First-principles data

| compound | symmetry | theory | result |
|---|---|---|---|
| tetragonal ScZrBi | #129 | DFT (r2SCAN) | minimum Sc–Bi interatomic distance 3.00 angstrom; first-neighbor distance r(Zr–Zr) 3.03 angstrom |
| tetragonal CaMg₂Au₃ | #123 | DFT (r2SCAN) | minimum Mg–Au interatomic distance 2.82 angstrom; minimum Ca–Au interatomic distance 3.14 angstrom |
| hexagonal Y₃C₂Bi | #194 | DFT (r2SCAN) | minimum Y–C interatomic distance 2.40 angstrom; minimum Y–Bi interatomic distance 3.48 angstrom |
| tetragonal LaAg₈Al₄ | #139 | DFT (r2SCAN) | first-neighbor distance r(Al–Al) 2.68 angstrom; minimum Ag–Al interatomic distance 2.71 angstrom; minimum La–Ag interatomic distance 3.24 angstrom |
| FrK2Ag3As2 | R-3m | r2SCAN+rVV10 | minimum Ag–As interatomic distance 2.55 angstrom; minimum K–As interatomic distance 3.43 angstrom; minimum Fr–K interatomic distance 3.86 angstrom |
| Na4BaO3 | Cc | DFT (r2SCAN) | minimum Na–O interatomic distance 2.22 angstrom; minimum Ba–O interatomic distance 2.56 angstrom |
| hexagonal BaMgSn | #194 | DFT (r2SCAN) | minimum Mg–Sn interatomic distance 2.86 angstrom; minimum Ba–Mg interatomic distance 3.76 angstrom; minimum Ba–Sn interatomic distance 3.77 angstrom |
| hexagonal La₂PtAl₃ | #194 | DFT (r2SCAN) | minimum Pt–Al interatomic distance 2.67 angstrom; first-neighbor distance r(La–La) 3.10 angstrom |
| tetragonal Zr₅MoRh₄ | #123 | DFT (r2SCAN) | minimum Zr–Rh interatomic distance 2.80 angstrom; minimum Zr–Mo interatomic distance 2.85 angstrom |
| LaMn2GeSi | I4mm | DFT (r2SCAN) | minimum Mn–Si interatomic distance 2.51 angstrom; minimum Mn–Ge interatomic distance 2.56 angstrom; minimum La–Ge interatomic distance 3.24 angstrom |
| orthorhombic Y₄MgSn₄ | #62 | DFT (r2SCAN) | minimum Mg–Sn interatomic distance 2.88 angstrom; first-neighbor distance r(Sn–Sn) 2.91 angstrom; minimum Y–Sn interatomic distance 3.01 angstrom |
| Ca2Zn3Ga5 | Ibam | DFT (r2SCAN) | minimum Zn–Ga interatomic distance 2.45 angstrom; minimum Ca–Ga interatomic distance 3.15 angstrom |
| CoPO4·H2O | C2/c | r2SCAN+U | minimum H–O interatomic distance 1.01 angstrom; minimum P–O interatomic distance 1.53 angstrom; minimum Co–O interatomic distance 1.86 angstrom |
| tetragonal Ag₅SeF₄ | #87 | DFT (r2SCAN) | minimum Ag–F interatomic distance 2.27 angstrom; minimum Ag–Se interatomic distance 2.52 angstrom |
| monoclinic C₁₅H₁₁NO₂ | #4 | r2SCAN+rVV10 | minimum C–H interatomic distance 1.08 angstrom; minimum C–O interatomic distance 1.21 angstrom; minimum C–N interatomic distance 1.37 angstrom; first-neighbor distance r(C–C) 1.38 angstrom |
| tetragonal Ca₂Ni₄AlGe₃ | #115 | DFT (r2SCAN) | minimum Ni–Ge interatomic distance 2.37 angstrom; minimum Ni–Al interatomic distance 2.42 angstrom; minimum Ca–Ni interatomic distance 3.08 angstrom |